Calculated properties

harmonic transition-state theory on r2SCAN+rVV10//rev-vdW-DF2 run on SiFI2(a) → SiI2(a) + F(a) on Ti5Si3(0001)-Si/Ti (remark: the same calculation in rev-vdW-DF2 missed its lab check on barriers; run without spin, with rev-vdW-DF2's change with spin added; the program warned about an electronic state; the saddle has no imaginary mode on a rigid slab; the barrier may be too low, as DFT didn't follow the whole path) finished: base-10 logarithm of the forward reaction rate constant in s⁻¹ at 200 °C = 4.1, base-10 logarithm of the forward reaction rate constant in s⁻¹ at 300 °C = 5.6, base-10 logarithm of the forward reaction rate constant in s⁻¹ at 400 °C = 6.7, log10 of the reverse rate constant in s⁻¹ at 300 °C, per site at unit coverages = -5.2
PBEsol ΔSCF on r2SCAN geometries run on monoclinic HfO2, Al–Cu defect pair (Al_Hf–Cu_i), charge 0, atom: Cu with 5 O at 1.99 to 2.21 Å, 1 Al at 2.42 Å and 2 Hf at 2.80 to 2.82 Å, part of the defect (remark: such values missed their lab check, which had only other elements) finished: Cu 2p core-level binding energy shift relative to substitutional Cu on the Hf site in charge state -3 = 2.06 eV
HSE06-D3(BJ)//r2SCAN+rVV10 run on bixbyite-structure In2O3(111) surface hydroxylated with 3.4 bridge-bonded OH per nm², reaction O-InMe(dmp)* + H2O → O-In(OH)(dmp)* + CH4 (co-reactant's ligand exchange; following O-H* + InMe2(dmp) → O-InMe(dmp)* + CH4; the grafted In is bonded to one O and one OH of the surface; dmp = 3-dimethylaminopropyl), slab model with a 1.78 nm² lateral cell (remark: not checked against measurements) finished: energy of adsorption before reaction, with negative values for bound states = -1.08 eV, energy change on going from the separated reactants to the separated products = -0.52 eV, reaction energy from separated reactants to separated products, best site found = -0.84 eV, reaction energy from separated reactants to adsorbed products, before desorption = -0.77 eV, desorption energy E_des (gaseous product) = 0.25 eV
transition-state theory on rev-vdW-DF2//r2SCAN+rVV10 run on hydroxylated monoclinic ZrO2(001), with 7.5 bridging OH per nm², reaction O-H* + InMe3 → O-InMe2* + CH4 (first ligand exchange), simulation box cross-sectional area: 1.07 nm2 (remark: r2SCAN+rVV10 missed its lab check on barriers) finished: log10 of the number of barrier crossings per second per free site from the gas at 1 Torr and 400 °C = 3.9, log10 k for the surface reaction of the adsorbed reactant (k in s⁻¹, 100 °C) = 9.1, log10 k for the surface reaction of the adsorbed reactant (k in s⁻¹, 200 °C) = 10.1, log10 k for the surface reaction of the adsorbed reactant (k in s⁻¹, 300 °C) = 10.7, log10 k for the surface reaction of the adsorbed reactant (k in s⁻¹, 400 °C) = 11.1